Calculated properties

crystal & symmetry & theory & remark & alloy formation enthalpy from the I4/mmm parent compounds EuZn$_2$Si$_2$ and EuZn$_2$Ge$_2$ [meV/atom] \\
\hline
Eu$_2$Zn$_4$SiGe$_3$ & No. 38 & hybrid DFT (HSE06) & doubtful: it includes the strain energy of another functional's geometry & -0.512 \\